Computed values

At the LDA level, Mg2SSe (space group R-3m) (-2% biaxial strain in the (0001) plane) shows a theoretical bandgap energy of 1.73 eV.
According to r2SCAN+SOC, monoclinic GeSn$_{4}$C (space group Cm, #8) has a theoretical bandgap energy of 0.00 eV.
At the PBEsol+DMFT level, cubic LiNbOsSn (space group F$\bar{4}$3m, #216) shows a theoretical bandgap energy of 0.36 eV.
According to HSE06, MoPtAl2 (space group P4/mmm) (-3% biaxial strain in the (001) plane, other dimensions held) has a theoretical bandgap energy of 0.00 eV.
According to HSE06, tetragonal Sr$_{2}$RhAuN (space group P4/mmm, #123) has a theoretical bandgap energy of 0.00 eV.
According to HSE06, orthorhombic Zr$_{2}$Ru$_{3}$IrSi$_{3}$ (space group Amm2, #38) has a theoretical bandgap energy of 0.00 eV.
At the PBEsol level, rhombohedral PdAu$_{2}$Sn$_{4}$ (space group R$\bar{3}$m, #166) (under uniaxial strain of +3% in the [0001] direction, other dimensions fixed) shows a theoretical bandgap energy of 0.00 eV.
According to HSE06, NaZnAs (space group P4/nmm) has a theoretical bandgap energy of 1.20 eV.
According to AM05, orthorhombic SrScAgSe$_{3}$ (space group Cmcm, #63) has a theoretical bandgap energy of 0.92 eV.
According to PBEsol, RbNa2SbO4 (space group I-42m) (+3% biaxial strain in the (001) plane) has a theoretical bandgap energy of 2.52 eV.
At the evGW0@r2SCAN level, trigonal ZrSn$_{2}$S$_{3}$Se$_{3}$ (space group P3m1, #156) shows a theoretical bandgap energy of 1.47 eV.
At the HSE06 level, tetragonal ZrMo$_{2}$N (space group P4/nmm, #129) shows a theoretical bandgap energy of 0.00 eV.
At the HISS level, tetragonal SrRhGa (space group P4/nmm, #129) shows a theoretical bandgap energy of 0.00 eV.
According to optPBE-vdW, orthorhombic BeCdSeTe (space group Pmm2, #25) (biaxially strained by +1.5% in the (100) plane, cell otherwise fixed) has a theoretical bandgap energy of 0.74 eV.
According to r2SCAN-L, rhombohedral Rb$_{4}$CdP$_{2}$ (space group R$\bar{3}$m, #166) has a theoretical bandgap energy of 0.82 eV.
At the TASK level, triclinic KAuSe$_{2}$O$_{8}$ (space group P$\bar{1}$, #2) (at the lattice parameters of RbAuSe$_{2}$O$_{8}$) shows a theoretical bandgap energy of 2.52 eV.
At the DD-r2SCANH level, tetragonal Ca$_{3}$Ga$_{2}$O$_{6}$ (space group I4/mmm, #139) (pressure: 9 GPa) shows a theoretical bandgap energy of 4.94 eV.
According to HSE06, hexagonal Pd$_{2}$B (space group P6$_{3}$/mmc, #194) has a theoretical bandgap energy of 0.00 eV.
At the HISS level, Ti3Pd5 (space group P4/mmm) (+1.5% biaxial strain in the (001) plane) shows a theoretical bandgap energy of 0.00 eV.
At the HSE06 level, cubic Rb$_{2}$KIrF$_{6}$ (space group Fm$\bar{3}$m, #225) shows a theoretical bandgap energy of 4.66 eV.
According to PBEsol, hexagonal TaAl (space group P$\bar{6}$m2, #187) has a theoretical bandgap energy of 0.00 eV. In the lab, TaAl (phase not stated) shows a band gap of 0 eV (metallic, no gap).
According to PBEsol, trigonal Ga$_{3}$AlAs$_{2}$Sb$_{2}$ (space group P3m1, #156) (under biaxial strain of -1% in the (11$\bar{2}$0) plane) has a theoretical bandgap energy of 0.00 eV.
According to r2SCAN+rVV10, Zn2As (space group P4/nmm) has a theoretical bandgap energy of 0.00 eV.
At the optB86b-vdW level, WC-type NbN (space group P-6m2) shows a theoretical bandgap energy of 0.00 eV. Measurements on NbN (δ, cubic, Fm-3m) find a band gap of 0 eV (a metal, no gap).